First-principles data

ferroelectric orthorhombic zirconia, Ti in an interstitial position | r²SCAN (remark: the spin is unsure; a lower state may be missing) | on-site magnetic moment of Ti in the +2 charge state, integrated over the PAW sphere: 1.18 Bohr magnetons | on-site magnetic moment of Ti in the +1 charge state, integrated over the PAW sphere: 0.62 Bohr magnetons
tetragonal hafnium oxide, Ti in an interstitial position | r²SCAN (remark: the spin is unsure; a lower state may be missing) | on-site magnetic moment of Ti in the +2 charge state, integrated over the PAW sphere: 1.32 Bohr magnetons | on-site magnetic moment of Ti in the +1 charge state, integrated over the PAW sphere: 0.66 Bohr magnetons